HSE run on 2H-MoS2, Er_Mo finished: nearest-neighbour distance d_NN of Er (neighbour: S), charge -1 = 2.56 Å, distance of the Er atom from the lattice site, charge -1 = 0.02 Å, nearest-neighbour distance d_NN of Er (neighbour: S), charge -2 = 2.56 Å, distance of the Er atom from the lattice site, charge -2 = 0.01 Å